## orthorhombic LaSbS (Pmmn, #59), same cell size and shape as LaAsS
GGA-PBEsol results
reflectivity at 589 nm: 37.66 %
refractive index at a wavelength of 193 nm: 1.777
k (193 nm): 2.241